Formula  Symmetry  Functional  CIE L*  a*  CIELAB b*  Chroma C*
Cr<sub>2</sub>GeC  R-3m  r²SCAN  78  3  3  4
CaTiPd<sub>2</sub>  P4/mmm  r²SCAN  78  0.00  16  16